an O vacancy near the interface of SiO2 on Si(001), 0.0 Å into the Si from interface 1, total charge 0, reaction: Si-Si + HF → Si-F + H-Si by HISS (remark: one path at one site in one model; an end point may not be fully relaxed; more than one step, with one saddle converged; the path dips below its end; not checked against measurements) → back-reaction barrier, Eb,rev 1.81 eV
β-Si3N4(0001) with surface densities of 6.0 NH2/nm² and 6.0 NH/nm², etch step (*N)SiF3 + H2O(g) + H2O(g) → *NH + H2O(g) + SiF3(OH)(g) (H2O breaking the last Si-N back bond, with a second H2O as the proton's relay; once the site has reacted with 2 HF; the site also has a dative bond), surface area of 1.50 nm² per cell by HSE06-D3(BJ)//r2SCAN+rVV10 (remark: r2SCAN+rVV10 missed its lab check on barriers; a higher saddle may lie on the way; other bonds change too; the by-product is still bonded; the reference surface relaxed to a lower form) → reverse barrier from the adsorbed products 1.57 eV, Ea,overall (largest rise from any state to a later one, incl. desorption) 1.38 eV
Si dangling-bond defect with one Si-Ge and two Si-Si back bonds near the interface between nitrided SiO2 and (110)-oriented Si0.75Ge0.25 epitaxially strained to Si, 0.6 Å into the Si0.75Ge0.25 from interface 1, total charge 0, reaction: Si• + H2 → Si-H + H by HISS (remark: one path at one site in one model; the released atom ends up bonded, not free; an end point may not be fully relaxed; more than one step, with one saddle converged; the path dips below its end; the same calculation in HSE06 missed its lab check) → back-reaction barrier, Eb,rev 0.64 eV
regular network Ga-O bond near the interface of a-InGaZn4O7 with an a-Al2O3 overlayer, 0.3 Å into the amorphous InGaZn4O7 from interface 1, total charge 0, reaction: Ga-O + H2 → Ga-H + H-O by r2SCAN+rVV10 (remark: one path at one site in one model; an end point may not be fully relaxed; the products have a lower arrangement; not checked against measurements) → back-reaction barrier, Eb,rev 0.29 eV, energy change of the reaction (products minus reactants) 0.69 eV
Ge(111) with one Br on each top Ge atom, etch step (*Ge)2GeBr2 + HBr(g) → (*Ge)GeBr3 + *GeH (HBr breaking the Ge-Ge back bond; once the site has reacted with 1 Br2), surface area of 1.25 nm² per cell by HSE06-D3(BJ)//r2SCAN+rVV10 (remark: r2SCAN+rVV10 missed its lab check on barriers; a barrierless path may exist; a higher saddle may lie on the way; an adsorbed atom starts beneath the surface; includes the strain of a crowded layer; other bonds change too; the saddle covers only a later part of the step; the saddle covers only part of the step) → transition-state energy relative to the final state, ETS − EFS 0.55 eV
a-HfO2/a-InGa3Zn2O8 interface with a nearby oxygen vacancy, 6.3 Å into the amorphous InGa3Zn2O8 from interface 1, total charge 0, reaction: the O vacancy + H2 → 2 H on its cations by HSE (remark: one path at one site in one model; an end point may not be fully relaxed; not checked against measurements) → back-reaction barrier, Eb,rev 1.29 eV
surface-fluorinated wurtzite ZnO(10-10), θ(F) = 11.9 nm⁻², ligand transfer F* + Si(CH3)3(NMe2) → NMe2* + SiF(CH3)3, which hands NMe2 to a top Zn atom (originally bonded to 4 F and 1 O), surface area of 1.34 nm² per cell by HSE06-D3(BJ)//r2SCAN+rVV10 (remark: r2SCAN+rVV10 missed its lab check on barriers; a higher saddle may lie on the way; a spin crossing wasn't calculated; its electronic state is in doubt; the barrier may be largely the molecule's release from another site; the path was followed in a higher electronic state; the surface is metastable, as it has a lower form) → reverse barrier from the adsorbed products 0.24 eV
regular network O atom close to the interface of amorphous Al2O3 on amorphous InGaZnO4, 2.4 Å into the amorphous InGaZnO4 from interface 1, total charge +1, reaction: O-H → H on another O, sought towards the channel's middle by r²SCAN (remark: one path at one site in one model; may include a change elsewhere in the stack; an end point may not be fully relaxed; the products have a lower arrangement; not checked against measurements) → back-reaction barrier, Eb,rev 0.19 eV, energy change of the reaction (products minus reactants) -0.02 eV